First-principles data

Ga2BAs3 (I-4m2), +1.5% biaxial strain in the (001) plane
functional: PET-MAD-S 1.6+D3(BJ) (machine-learned potential)
energy relative to the unstrained structure: 4.089 meV atom⁻¹
average in-plane normal stress (+ tensile, − compressive): 2.215 GPa

cubic CsRbNaAlH<sub>6</sub> (F-43m, no. 216), +1% biaxial strain parallel to (001)
functional: r2SCAN
energy relative to the unstrained structure: 0.410 meV atom⁻¹
average in-plane normal stress (+ tensile, − compressive): 0.430 GPa

Si (Ia-3), +1.5% biaxial strain in the (110) plane, other dimensions held
functional: PBEsol
energy relative to the unstrained structure: 5.484 meV atom⁻¹
average in-plane normal stress (+ tensile, − compressive): 3.222 GPa

Y2TeSe (R3m), -0.75% uniaxial strain along [11-20]
functional: PET-OMat-S (machine-learned potential)
energy relative to the unstrained structure: 0.299 meV atom⁻¹
uniaxial normal stress (compression negative): -0.443 GPa

tetragonal CsCuC<sub>2</sub> (P4<sub>2</sub>/mmc, no. 131), under uniaxial strain of -0.75% in the [110] direction
functional: PBEsol
energy relative to the unstrained structure: 0.020 meV atom⁻¹
uniaxial normal stress (compression negative): -0.030 GPa

sphalerite (ZnS), +1.6% biaxial strain parallel to (110)
functional: Stillinger-Weber (force field)
energy relative to the unstrained structure: 2.992 meV atom⁻¹
average in-plane normal stress (+ tensile, − compressive): 1.516 GPa

tetragonal Na<sub>2</sub>Bi<sub>2</sub>O<sub>2</sub>SSe (P4mm, no. 99), under uniaxial strain of +1.5% in the [001] direction
functional: r²SCAN+D4
energy relative to the unstrained structure: 1.032 meV atom⁻¹
uniaxial normal stress (compression negative): 1.172 GPa

monoclinic Cu<sub>2</sub>ZnSiS<sub>2</sub>Te<sub>2</sub> (C2, no. 5), -1.5% biaxial strain parallel to (001)
functional: SCAN+rVV10
energy relative to the unstrained structure: 4.235 meV atom⁻¹
average in-plane normal stress (+ tensile, − compressive): -1.841 GPa

orthorhombic Cu<sub>5</sub>Ga (Cmmm, no. 65), +2% biaxial strain parallel to (001)
functional: r²SCAN+D3(BJ)-ATM
remark: doubtful
energy relative to the unstrained structure: 4.124 meV atom⁻¹

rhombohedral perovskite KNbO<sub>3</sub>, sheared by +4.5% between the [11-20] and [1-100] axes
functional: SevenNet-l3i5 (machine-learned potential)
energy relative to the unstrained structure: 4.826 meV atom⁻¹
shear stress τ: 2.520 GPa

monoclinic Y<sub>2</sub>C<sub>3</sub>N<sub>6</sub> (C2/m, no. 12), -1.5% biaxial strain parallel to (001)
functional: PET-OMAD-S (machine-learned potential)
energy relative to the unstrained structure: 2.840 meV atom⁻¹
average in-plane normal stress (+ tensile, − compressive): -2.495 GPa

monoclinic CuAgHgSnSe<sub>2</sub>Te<sub>2</sub> (C2, no. 5), -0.8% biaxial strain parallel to (010)
functional: HSE06
energy relative to the unstrained structure: 0.595 meV atom⁻¹
average in-plane normal stress (+ tensile, − compressive): -0.417 GPa

alpha-cristobalite GeO<sub>2</sub> (P4<sub>1</sub>2<sub>1</sub>2, no. 92), -1.5% equibiaxial strain in (100), other strain components zero
functional: rev-vdW-DF2
energy relative to the unstrained structure: 1.338 meV atom⁻¹
average in-plane normal stress (+ tensile, − compressive): -1.016 GPa

tetragonal LaCoP (I4<sub>1</sub>md, no. 109), -0.8% biaxial strain parallel to (001)
functional: PET-OMat-S (machine-learned potential)
energy relative to the unstrained structure: 1.074 meV atom⁻¹
average in-plane normal stress (+ tensile, − compressive): -1.156 GPa

Si4GeSn3 (Cm), -3% uniaxial strain along [100], other dimensions held
functional: SevenNet-l3i5 (machine-learned potential)
energy relative to the unstrained structure: 7.606 meV atom⁻¹
uniaxial normal stress (compression negative): -3.200 GPa

orthorhombic SnSTe (I2<sub>1</sub>2<sub>1</sub>2<sub>1</sub>, no. 24), under uniaxial strain of -2% in the [100] direction
functional: r2SCAN
energy relative to the unstrained structure: 0.776 meV atom⁻¹
uniaxial normal stress (compression negative): -0.349 GPa